Within r²SCAN+rVV10, RbMgCrF₆(112̄0) surface in P312 (7.8-Å-thick slab) is found to have an E_vac − E_VBM of 6.6 eV.